Computed values

## hexagonal YCdAl (space group P63/mmc)
DFT-LDA results
electronic DOS in a window of about ±0.2 eV centered on the Fermi energy: 0.698 states/eV per atom

## MoGa (space group I41/amd)
rSCAN results
electronic DOS in a window of about ±0.2 eV centered on the Fermi energy: 0.573 states/eV per atom

## Mo4GeC2P (space group P-6m2)
SCAN results
electronic DOS in a window of about ±0.2 eV centered on the Fermi energy: 0.616 states/eV per atom

## monoclinic TiRh2Al5 (space group Cm), under uniaxial strain of -0.8% in the [001] direction
DFT (r2SCAN) results
electronic DOS in a window of about ±0.2 eV centered on the Fermi energy: 0.474 states/eV per atom
strain energy Es: 0.474 meV atom⁻¹
uniaxial stress (tension positive): -1.345 GPa